DFT results

## rhombohedral sodium indate (space group No. 166)
r²SCAN+rVV10 results
computed Kane energy at the minimum direct band gap: 0.00 eV

## lacroixite (NaAl(PO₄)F)
r2SCAN meta-GGA results
electronic contribution to the dielectric constant: 2.47
lowest optical phonon frequency: 96 1/cm
highest zone-centre phonon wavenumber with the longitudinal-optical (LO) correction: 1173 1/cm
ν(Na) for oscillation in unison with its own images: 235 1/cm

## RbB2F7 (space group Cm)
r²SCAN, of the electrons alone, at long wavelengths results
RI: 1.297
birefringence: 0.009

## tetragonal ScIr₂In (space group No. 123)
DFT (PBEsol) results
volume per atom: 16.3 Å3/atom

## monoclinic RbSbP₂S₆ (space group No. 4)
r²SCAN+rVV10 results
remark: without LO-TO splitting
highest Γ-point phonon frequency: 667 1/cm

## cubic tricadmium silicate (space group No. 215)
r2SCAN meta-GGA results
volume per atom: 12.9 Å3/atom

## LaPtSi3 (space group I4mm)
anisotropic Eliashberg theory in r²SCAN results
r2SCAN superconducting critical temperature from the anisotropic Eliashberg equations: 0.4 K

## monoclinic Cs₄ThO₄ (space group No. 12)
r2SCAN meta-GGA results
computed band gap: 2.19 eV